Simulation summary

According to r2SCAN ΔSCF on r2SCAN+rVV10 geometries, a surface Hf atom (bonded to 6 O, and to O of the adsorbate; 1.9 Å below the adsorbate-free surface's top heavy atom) beside intact adsorbed N2O on hydroxylated (-111) face of monoclinic-phase HfO<sub>2</sub> bearing 2.3 terminal and 2.3 bridging OH groups per square nanometer (adsorbate coverage of 0.76 per nm²) (remark: its lab check passed, but had no case like this; less sure for a transition metal in a compound) has a core-level Hf 4f7/2 binding-energy shift (relative to the substrate's own line) of 0.21 eV, an initial-state part of the Hf 4f7/2 shift (relative to the substrate's own line) of 0.14 eV and a final-state (screening) part of the Hf 4f7/2 shift (relative to the substrate's own line) of 0.07 eV.

According to r2SCAN ΔSCF on r2SCAN+rVV10 geometries, a Hf atom (in Cl3GaHHfO2; bonded to O and 3 Cl, and to O of the surface) of the adsorbed product of the step Ga-O-H* + HfCl4 → Ga-O-HfCl3* + HCl (earlier: GaMe3 binds at O-H and loses Me as CH4, then H2O replaces the grafted group's Me with OH, releasing CH4 (twice)) on α-cristobalite SiO2(101) with 4.9 single silanols per nm² (coverage 0.61 per nm²) (remark: not checked against measurements; the product may have lower forms; less sure for a transition metal in a compound) has a core-level Hf 4f7/2 binding-energy shift (relative to Hf bonded to 4 Cl in gaseous HfCl4) of -1.63 eV, an initial-state part of the Hf 4f7/2 shift (relative to Hf bonded to 4 Cl in gaseous HfCl4) of -1.04 eV and a final-state (screening) part of the Hf 4f7/2 shift (relative to Hf bonded to 4 Cl in gaseous HfCl4) of -0.59 eV.

At the HSE06 ΔSCF on r2SCAN+rVV10 geometries level, a Hf atom (bonded to 4 Cl, and to N of the surface) of intact adsorbed HfCl4 on NH<sub>2</sub>/NH-terminated β-Si<sub>3</sub>N<sub>4</sub>(0001) with 6.0 NH<sub>2</sub> nm⁻² and 6.0 NH nm⁻² (adsorbate coverage of 0.67 per nm²) (remark: not checked against measurements; less sure, as electrons probably drifted into a level that the hole pulls down; less sure for a transition metal in a compound) shows a core-level Hf 4f7/2 binding-energy shift (relative to Hf bonded to 4 Cl in gaseous HfCl4) of -2.58 eV.